DFT results

| Crystal | Symmetry | Functional | Remark | Result |
|---|---|---|---|---|
| Ni2AgAuSe8 | C2/m | r2SCAN | - | crystallographic density Dx 6.894 g/cc; ⟨dNN⟩ 2.413 Å; lattice parameter a 9.677 Å; length of lattice vector b 7.411 Å; unit-cell edge length c 8.449 Å; cell angle beta (conventional cell) 123.1 ° |
| ordered KGeAs₀.₅Sb₀.₂₅P₀.₂₅ | No. 8 | PBEsol | - | average electron effective mass 0.13 mₑ |
| HfSb₂ | No. 62 | LAK | - | density of states within about 0.4 eV of the Fermi energy 0.205 states/eV per atom |
| Ca₂Lu₂O₅ | No. 123 | SOGGA | doubtful | orientationally averaged effective hole mass (harmonic average) 1.733 mₑ |